Sc4Rh3Pd in P4/mmm / r2SCAN / interband ε2 (0.5 eV) 92 / interband ε2 (0.75 eV) 43 / interband ε2 (1 eV) 24 / interband ε2 (1.25 eV) 17 / interband ε2 (1.5 eV) 14 / interband ε2 (2 eV) 9.6
La₂Pd₃ZnGe₄ in P4̄m2 / r2SCAN / electrons per atom (filled shells, La 5d) 2.2 / band centre from the Fermi level (filled shells, La 5d) -2.54 eV / electrons per atom (filled shells, La 4f) 0.2 / band centre from the Fermi level (filled shells, La 4f) -1.79 eV / electrons per atom (filled shells, Pd 4d) 9.2 / band centre from the Fermi level (filled shells, Pd 4d) -3.66 eV
La3Te2S in P-3m1 / r2SCAN+rVV10 / states at Fermi level with spin-orbit coupling 0.66 per eV per atom
Ba4Mn3PuO12 in C2/m / r2SCAN+U / nearest neighbours (Mn–O) 1.87 Å / nearest neighbours (Pu–O) 2.18 Å / nearest neighbours (Ba–O) 2.78 Å
AgInGa₄Te₈ in C2 / r2SCAN+rVV10 / formation energy -0.37 eV/atom
NaLi2CeBr6 in R3 / r2SCAN+U / energy above hull 28 meV/atom / density 3.79 g/cm³
Ag₅ScF₈ in I4̄ / r2SCAN / computed band gap 1.11 eV
BaZnIn₂Al in I4̄m2 / r2SCAN / colour CIELAB (L*) 81 / colour CIELAB (a*) 1 / colour CIELAB (b*) -1 / colour CIELAB (C*) 1
FePd₃ in R3̄m / r2SCAN / absorption of a small sphere in water (400 to 700 nm) 15 μm²/μm³ / absorption of a small sphere in water (700 to 1350 nm) 3.7 μm²/μm³
CsHg₅Cl₁₁ in C2/m / r2SCAN+rVV10 / bulk over shear modulus 1.96 / longitudinal sound speed 2.23 km/s / transverse sound speed 1.23 km/s / mean sound speed 1.37 km/s / Debye temperature 135 K / minimum lattice thermal conductivity 0.28 W/(m K)
YAsS₄ in P1̄ / r2SCAN+rVV10 / shear modulus 12.8 GPa / Young's modulus 32.2 GPa / Poisson ratio 0.25 / density 3.30 g/cm³ / hydrostatic bulk modulus 18.8 GPa / universal anisotropy index 3.0
Mg₈RhCu₂ in C2/m / r2SCAN / resistivity times mean free path along worst axis 16.9 ×10⁻¹⁶ Ω m²
Y₇Pd₂Pt₂ in Imm2 / r2SCAN / volume 25.6 Å³/atom
ScTi₅Fe₆ in Immm / r2SCAN / plasma frequency 4.06 eV / rms Fermi velocity 6.44 ×10⁵ m/s / resistivity times mean free path 19.6 ×10⁻¹⁶ Ω m² / lowest plasma frequency 3.78 eV / highest plasma frequency 4.20 eV / resistivity times mean free path along best axis 18.3 ×10⁻¹⁶ Ω m²
AgCu₃Se₃ in R3̄ / r2SCAN / field gradient Vzz (Ag) -0.58 ×10²¹ V/m² / field gradient's asymmetry (Ag) 0.00 / field gradient Vzz (Cu) -1.16 ×10²¹ V/m² / field gradient's asymmetry (Cu) 0.73 / quadrupole coupling size (Cu) 6.17 MHz / highest NQR line (Cu) 3.35 MHz
Ca2ScSbO6 in P21/c / r2SCAN / electrons per atom (filled shells, Sc 3d) 1.2 / band centre from the valence band top (filled shells, Sc 3d) -2.24 eV / electrons per atom (filled shells, Sb 5s) 0.6 / band centre from the valence band top (filled shells, Sb 5s) -7.15 eV / electrons per atom (filled shells, Sb 5p) 1.1 / band centre from the valence band top (filled shells, Sb 5p) -3.99 eV
C₁₂H₁₄N₂O₃S in P1̄ / HSE06 / computed band gap 4.20 eV
Na₆RuF₁₂ in P1̄ / r2SCAN / hole mass (at 4° from [10−1]) 39 m_e
Ra3Bi2FeO9 in P-3m1 / r2SCAN+U / states at Fermi level with spin-orbit coupling 0.08 per eV per atom
LaPdSn₃ in Cmmm / r2SCAN / plasma frequency 3.70 eV / rms Fermi velocity 7.08 ×10⁵ m/s / resistivity times mean free path 27.2 ×10⁻¹⁶ Ω m² / lowest plasma frequency 2.00 eV / highest plasma frequency 4.36 eV / resistivity times mean free path along best axis 19.4 ×10⁻¹⁶ Ω m²
ordered CdTe₀.₅Se₀.₅ in P3m1 / r2SCAN+rVV10 shifted to the HSE06 gap / computed onset above band gap 0.10 eV / onset of direct absorption at 10 per μm 3.00 eV / direct absorption at 589 nm 3.8 per μm / efficiency of an ideal solar cell 0.5 μm thick by direct absorption 28.0 %
La₃Cu₂Ga₄ in C2/m / r2SCAN / computed band gap 0.00 eV
CaRh2Zn2B in P4/mmm / r2SCAN / plasma frequency 4.15 eV / rms Fermi velocity 5.33 ×10⁵ m/s / resistivity times mean free path 16.1 ×10⁻¹⁶ Ω m² / lowest plasma frequency 4.05 eV / highest plasma frequency 4.34 eV / resistivity times mean free path along best axis 15.2 ×10⁻¹⁶ Ω m²
CoPt7 in Fm-3m / r2SCAN / interband ε2 (3 eV) 11 / interband ε2 (5 eV) 4.9